Computed values

r²SCAN+rVV10 run on La3Sb2Te [Immm] finished: worst-axis ρ_0λ = 36.4 ×10⁻¹⁶ Ω m²